First-principles data

B3LYP-D4/C-PCM gives the aqueous cleavage of the Si-N bond of Si(OSiH3)2(OH)-NHSiH3 (a cluster model of silicon oxynitride) by OH⁻ (3 further explicit waters, etchant at 1 mol/L, associative path) (remark: this method missed its lab check; ωB97M-V's Si-N barriers are far below those from measured etch rates) a Gibbs free energy increase at 25 °C between the two points that define the ωB97M-V barrier of 68.1 kJ/mol.

B3LYP-D4/C-PCM gives the aqueous oxidation of the Si-H bond of Si-H on the dimer of a nine-atom cage cut from Si(100) and capped with H (a cluster model of silicon) by H2O2 (3 further explicit waters, etchant at 1 mol/L, multistep oxidation) (remark: this method missed its lab check) a Gibbs free energy increase at 25 °C between the two points that define the ωB97M-V barrier of 134.0 kJ/mol.

B3LYP-D4/C-PCM predicts that the aqueous cleavage of the Ge-H bond of GeH2(SiH3)-H (a cluster model of SiGe) by F⁻ (3 further explicit waters, etchant at 1 mol/L, direct path with no adduct) (remark: this method missed its lab check; ωB97M-V's barriers for Ge and SiGe are far above those from measured etch rates) has a Gibbs free energy increase at 25 °C between the two points that define the ωB97M-V barrier of 180.2 kJ/mol.

B3LYP-D4/C-PCM predicts that aqueous-phase Si–O bond scission in the SiO$_2$ model cluster Si(OH)$_2$F-OSiH$_3$ by H2O with the assistance of ethylenediamine (EDA) (3 additional explicit water molecules, 1 M etchant, associative mechanism) (remark: this method missed its lab check) has a Gibbs free energy increase at 25 °C between the two points that define the ωB97M-V barrier of 60.9 kJ/mol.

B3LYP-D4/C-PCM gives Si-F bond breaking in Si(OH)$_2$F-F (etch species: OH⁻, solvent: water) (3 additional explicit water molecules, 1 M etchant, associative mechanism) (remark: this method missed its lab check) a Gibbs free energy increase at 25 °C between the two points that define the ωB97M-V barrier of 60.6 kJ/mol.

B3LYP-D4/C-PCM gives the aqueous cleavage of the Hf-O bond of Hf(OH)3-OTi(OH)3 (a cluster model of doped or mixed HfO2) by HCl (3 further explicit waters, etchant at 1 mol/L, its parts already together, a path on which the metal first binds the new group) (remark: this method missed its lab check; the metal has fewer neighbors than in many solids, so may react far more easily than its film; the metal may hold too few waters; ωB97M-V's barriers on metals are below measured ones; forms with a further bridge, which can be much lower, were left out) a Gibbs free energy increase at 25 °C between the two points that define the ωB97M-V barrier of 71.3 kJ/mol.

B3LYP-D4/C-PCM predicts that the reaction Si(OH)$_3$-SiH$_3$ + HF$_2$⁻ (Si-Si cleavage, aqueous, Si cluster model) (2 additional explicit water molecules, 1 M etchant, associative mechanism) (remark: this method missed its lab check) has a Gibbs free energy increase at 25 °C between the two points that define the ωB97M-V barrier of 72.2 kJ/mol.

B3LYP-D4/C-PCM predicts that attack by HF(aq) on the SiON model cluster Si(NH$_2$)$_2$(OH)-OSiH$_3$ with rupture of the Si–O bond (3 additional explicit water molecules, 1 M etchant, associative mechanism) (remark: this method missed its lab check; probably overstates the barrier, as another protonated group would leave first) has a Gibbs free energy increase at 25 °C between the two points that define the ωB97M-V barrier of 67.0 kJ/mol.

B3LYP-D4/C-PCM predicts that the oxidative attack of H$_2$O$_2$ on the Si–Si bond of Si(OH)$_3$–SiH$_3$ (a cluster representing silicon) in water (6 additional explicit water molecules, 1 M etchant, stepwise oxidation) (remark: this method missed its lab check) has a Gibbs free energy increase at 25 °C between the two points that define the ωB97M-V barrier of 83.6 kJ/mol.

B3LYP-D4/C-PCM gives the aqueous cleavage of the Si-Ge bond of SiH2(GeH3)-GeH3 (a cluster model of SiGe) by HCl (3 further explicit waters, etchant at 1 mol/L, its parts already together, direct path with no adduct) (remark: this method missed its lab check; rough, as its top isn't a saddle; ωB97M-V's barriers for Ge and SiGe are far above those from measured etch rates) a Gibbs free energy increase at 25 °C between the two points that define the ωB97M-V barrier of 123.0 kJ/mol.

B3LYP-D4/C-PCM predicts that the aqueous etch step in which H2O cleaves the Si-Si bond of Si(SiH$_3$)(SnH$_3$)(OH)-SiH$_3$ (cluster model of SiGeSn) (direct pathway with no adduct intermediate, in pure water, 3 extra water molecules treated explicitly) (remark: this method missed its lab check) has a Gibbs free energy increase at 25 °C between the two points that define the ωB97M-V barrier of 127.1 kJ/mol.

B3LYP-D4/C-PCM predicts that the aqueous cleavage of the Ge-Si bond of Ge(OSiH3)(SiH3)2-SiH3 (a cluster model of SiGe under its native oxide) by water (direct pathway with no adduct intermediate, in pure water, 3 extra water molecules treated explicitly) (remark: this method missed its lab check; ωB97M-V's barriers for Ge and SiGe are far above those from measured etch rates) has a Gibbs free energy increase at 25 °C between the two points that define the ωB97M-V barrier of 168.2 kJ/mol.

B3LYP-D4/C-PCM gives the aqueous cleavage of the Si-N bond of Si(OH)2-NH in the ring Si(OH)2NH(SiH2NH)3 (a cluster model of silicon nitride) by acid hydrolysis with H3O⁺ (3 further explicit waters, etchant at 1 mol/L, associative path) (remark: this method missed its lab check; ωB97M-V's Si-N barriers are far below those from measured etch rates) a Gibbs free energy increase at 25 °C between the two points that define the ωB97M-V barrier of 48.1 kJ/mol.

B3LYP-D4/C-PCM gives the cleavage of the Si–N bond of the silicon nitride cluster model Si(NH$_2$)$_3$-NHSiH$_3$ by HCl in aqueous solution (extra explicit H2O: 3, etchant: 1 mol/L, preassociated, mechanism: associative) (remark: this method missed its lab check; probably overstates the barrier, as another protonated group would leave first; ωB97M-V's Si-N barriers are far below those from measured etch rates) a Gibbs free energy increase at 25 °C between the two points that define the ωB97M-V barrier of 119.7 kJ/mol.

B3LYP-D4/C-PCM gives the wet-etch step in which aqueous F⁻ breaks the Si-O bond of the SiO$_2$ cluster model Si(OH)$_3$-OSi(OSiH$_3$)$_3$ (3 additional explicit water molecules, 1 M etchant, associative mechanism) (remark: this method missed its lab check) a Gibbs free energy increase at 25 °C between the two points that define the ωB97M-V barrier of 53.5 kJ/mol.

B3LYP-D4/C-PCM predicts that the aqueous cleavage of the Si-Br bond of Si(SiH3)3-Br (a cluster model of silicon after a halogen's etch) by water (3 further explicit waters, in pure water, associative path) (remark: this method missed its lab check; rough, as its top isn't a saddle) has a Gibbs free energy increase at 25 °C between the two points that define the ωB97M-V barrier of 30.8 kJ/mol.

B3LYP-D4/C-PCM predicts that low-k OSG Si-O scission by F⁻(aq) with NH$_4$⁺(aq) (cluster model Si(OSiH$_3$)$_2$(CH$_3$)-OSiH$_3$) (extra explicit H2O: 3, etchant: 1 mol/L, preassociated, mechanism: associative) (remark: this method missed its lab check) has a Gibbs free energy increase at 25 °C between the two points that define the ωB97M-V barrier of 90.4 kJ/mol.

B3LYP-D4/C-PCM predicts that Si-O bond breaking by HF$_2$⁻(aq) in a cluster model of hydrogen silsesquioxane (SiH(OH)$_2$-OSiH$_3$) (3 additional explicit water molecules, 1 M etchant, associative mechanism) (remark: this method missed its lab check) has a Gibbs free energy increase at 25 °C between the two points that define the ωB97M-V barrier of 48.5 kJ/mol.

B3LYP-D4/C-PCM predicts that rupture of the silicon–oxygen bond of the low-k organosilicate model compound Si(OSiH$_3$)(CH$_3$)$_2$-OSiH$_3$ by the combined action of HF and H$_3$O⁺ in an aqueous medium (3 extra explicit H2O, [preassociated etchant] = 1 M, direct route, no adduct) (remark: this method missed its lab check) has a Gibbs free energy increase at 25 °C between the two points that define the ωB97M-V barrier of 91.6 kJ/mol.

B3LYP-D4/C-PCM gives Si-Si bond scission by HF$_2$⁻(aq) at the SiH$_2$-SiH$_2$ unit of cyclo-SiH$_2$(SiH$_2$)$_3$ (a molecular model of a-Si) (3 additional explicit water molecules, 1 M etchant, associative mechanism) (remark: this method missed its lab check) a Gibbs free energy increase at 25 °C between the two points that define the ωB97M-V barrier of 76.5 kJ/mol.

B3LYP-D4/C-PCM gives H$_3$PO$_4$-promoted Si–N hydrolysis of the silicon nitride model cluster Si(NHSiH$_3$)(OH)$_2$-NHSiH$_3$ in water (3 additional explicit water molecules, 1 M etchant, associative mechanism) (remark: this method missed its lab check; ωB97M-V's Si-N barriers are far below those from measured etch rates) a Gibbs free energy increase at 25 °C between the two points that define the ωB97M-V barrier of 45.4 kJ/mol.

B3LYP-D4/C-PCM predicts that aqueous-phase Si–O bond scission in the SiO$_2$ model cluster SiF$_3$-OSi(OH)$_3$ by H2O with the assistance of F⁻ (3 additional explicit water molecules, 1 M etchant, associative mechanism) (remark: this method missed its lab check) has a Gibbs free energy increase at 25 °C between the two points that define the ωB97M-V barrier of 58.8 kJ/mol.

B3LYP-D4/C-PCM gives the aqueous reaction Si(OH)F$_2$-NHSiH$_3$ + HF + H$_3$O⁺ (Si–N cleavage, silicon nitride cluster model) (extra explicit H2O: 3, etchant: 1 mol/L, preassociated, mechanism: associative) (remark: this method missed its lab check; ωB97M-V's Si-N barriers are far below those from measured etch rates) a Gibbs free energy increase at 25 °C between the two points that define the ωB97M-V barrier of 51.3 kJ/mol.

B3LYP-D4/C-PCM gives the aqueous cleavage of the Ge-H bond of Ge(GeH3)2F-H (a cluster model of germanium) by F⁻ (3 further explicit waters, etchant at 1 mol/L, associative path) (remark: this method missed its lab check; ωB97M-V's barriers for Ge and SiGe are far above those from measured etch rates) a Gibbs free energy increase at 25 °C between the two points that define the ωB97M-V barrier of 158.4 kJ/mol.

B3LYP-D4/C-PCM gives the aqueous Al(OH)F(H$_2$O)-OAl(OH)$_2$(H$_2$O) + HF + H$_3$O⁺ reaction (Al–O cleavage, Al$_2$O$_3$ cluster model) (microsolvated by 3 additional H2O, c(preassociated etchant) = 1 mol/L, entering ligand first adds to the metal center) (remark: this method missed its lab check; the metal has fewer neighbors than in many solids, so may react far more easily than its film; the metal may hold too few waters; ωB97M-V's barriers on metals are below measured ones; forms with a further bridge, which can be much lower, were left out) a Gibbs free energy increase at 25 °C between the two points that define the ωB97M-V barrier of 45.0 kJ/mol.

B3LYP-D4/C-PCM gives the Zr(OH)$_3$-NHZr(OH)$_3$ + H$_3$PO$_4$ reaction in water (Zr–N cleavage, cluster model of an oxidized Zr nitride surface) (extra explicit waters: 3, etchant: 1 M, path: new group binds to the metal first) (remark: this method missed its lab check; rough, as its top isn't a saddle; the metal has fewer neighbors than in many solids, so may react far more easily than its film; the metal may hold too few waters; ωB97M-V's barriers on metals are below measured ones; forms with a further bridge, which can be much lower, were left out) a Gibbs free energy increase at 25 °C between the two points that define the ωB97M-V barrier of 56.8 kJ/mol.

B3LYP-D4/C-PCM predicts that the oxidation of the germanium model compound GeH(GeH$_3$)(OH)–GeH$_3$ at its Ge–Ge bond by the HO$_2$⁻ anion in water (oxidation in a single elementary step, 1 molar etchant, 3 more waters included explicitly) (remark: this method missed its lab check; ωB97M-V's barriers for Ge and SiGe are far above those from measured etch rates) has a Gibbs free energy increase at 25 °C between the two points that define the ωB97M-V barrier of 77.0 kJ/mol.

B3LYP-D4/C-PCM predicts that the aqueous cleavage of the Si-N bond of SiF3-NHSiH3 (a cluster model of silicon nitride) by OH⁻ (3 further explicit waters, etchant at 1 mol/L, associative path) (remark: this method missed its lab check; ωB97M-V's Si-N barriers are far below those from measured etch rates) has a Gibbs free energy increase at 25 °C between the two points that define the ωB97M-V barrier of 56.9 kJ/mol.

B3LYP-D4/C-PCM predicts that the aqueous cleavage of the Si-C bond of Si(OH)F2-CH2SiH3 (a cluster model of SiC or SiCO) by acid hydrolysis with H3O⁺ (3 further explicit waters, etchant at 1 mol/L, associative path) (remark: this method missed its lab check; probably too high, as the hydronium must stay beside the bond) has a Gibbs free energy increase at 25 °C between the two points that define the ωB97M-V barrier of 198.8 kJ/mol.

B3LYP-D4/C-PCM gives the aqueous cleavage of the Si-N bond of Si(NH2)2(OH)-NHSiH3 (a cluster model of silicon nitride) by water (helped by acetic acid) (3 additional explicit water molecules, 1 M etchant, associative mechanism) (remark: this method missed its lab check; probably overstates the barrier, as another protonated group would leave first; ωB97M-V's Si-N barriers are far below those from measured etch rates) a Gibbs free energy increase at 25 °C between the two points that define the ωB97M-V barrier of 57.0 kJ/mol.

B3LYP-D4/C-PCM predicts that the reaction Si(OH)$_3$-SiH$_2$OH + HF (Si-Si cleavage, aqueous, Si cluster model) (3 additional explicit water molecules, 1 M etchant, associative mechanism) (remark: this method missed its lab check) has a Gibbs free energy increase at 25 °C between the two points that define the ωB97M-V barrier of 89.7 kJ/mol.

B3LYP-D4/C-PCM gives the oxidation of the Ge-Si bond in the SiGe cluster model Ge(OH)$_3$-SiH$_3$ by aqueous peracetic acid (3 additional explicit water molecules, 1 M etchant, stepwise oxidation) (remark: this method missed its lab check; ωB97M-V's barriers for Ge and SiGe are far above those from measured etch rates) a Gibbs free energy increase at 25 °C between the two points that define the ωB97M-V barrier of 65.2 kJ/mol.